First-principles data

[rev-vdW-DF2//r2SCAN+rVV10] otherwise H-covered Si(110), reaction Br* + H* → HBr(g) (recombinative desorption) at two top atoms that face each other across a trough (Si-Br and Ge-H), 1.25 nm² cell (remark: not checked against measurements): reaction energy (to the separated products) = 2.85 eV
[HISS] vacant O site near the boundary between non-crystalline La2O3 and non-crystalline SiO2, 2.4 Å into the amorphous La2O3 from interface 1, total charge 0, reaction: the O vacancy + H2 → 2 H on its cations (remark: one path at one site in one model; a doubtful saddle; no saddle lies above both ends; a lower spin state wasn't relaxed; not checked against measurements): energy of the transition state relative to the neutral site alone and H2 in the gas = 0.22 eV
[r2SCAN+rVV10 with HSE06 band edges] cristobalite-like GeSe2 (I-42d), Sr on Ge's site: highest stable charge = 2 e, lowest stable charge = -2 e
[harmonic transition-state theory on optB88-vdW//rev-vdW-DF2] the reaction SiH3N(C(CH3)(NCH3))(CH3)* → Me-amd* + SiH3* on Ni(111), Me-amd: N,N'-dimethylacetamidinate (remark: the same calculation in rev-vdW-DF2 missed its lab check on barriers; it probably has a faster way to split; only an estimate, as no saddle converged; a reactant or product has no intact minimum): log10 of the backward rate constant in s⁻¹ (300 °C, per site at unit coverages) = -5.5
[r2SCAN meta-GGA] wurtzite OZn, Ag dopant on a Zn site adjacent to a N dopant on an O site, charge -1, C3v symmetry, local vibrational mode: the only one, 2-fold degenerate: share of the mode's kinetic energy (on the defect's N) = 0.83, share of the mode's kinetic energy (on a Zn 1.91 Å from the defect's N, the highest in share of 3 such) = 0.03, share of the mode's kinetic energy (on a Zn 1.91 Å from the defect's N, the 2nd highest in share of 3 such) = 0.03, share of the mode's kinetic energy (on a Zn 1.91 Å from the defect's N, the 3rd highest in share of 3 such) = 0.03
[rev-vdW-DF2] H adatom on Al/Rh-terminated RhAl(110) with 3.0 CH2CHCH2 per nm² preadsorbed, surface cell area 1.01 nm²: shortest bond from adsorbate H to surface Rh = 1.88 Å, shortest bond from adsorbate H to surface Al = 1.96 Å
[RPBE//r2SCAN+rVV10] ZrN(100) + 7.2 I/nm² (adsorbed on the bare surface), removal of one surface atom as ZrI4(g), 0.84 nm² surface cell (remark: not checked against measurements; an upper bound): removal energy (at the easiest site found, with any ligands taken from the surface) = 0.89 eV
[PBEsol ΔSCF on r2SCAN+rVV10 geometries] bare (111)-oriented rhodium surface, surface Rh atom (bonded to H and 9 Rh, and to Si of the adsorbate; 0.1 Å above the adsorbate-free surface's top heavy atom) beside the adsorbed product of the step SiH2Cl* → SiH2* + Cl* (earlier: SiH2Cl2 dissociates at its bond to Cl), coverage = 1.01/nm2 (remark: its lab check passed, but had no case like this; the product may have lower forms): core-level Rh 3d5/2 binding energy (from the Fermi level, calibrated to one measured line) = 307.03 eV, core-level Rh 3d5/2 binding-energy shift (relative to the substrate's own line) = -0.19 eV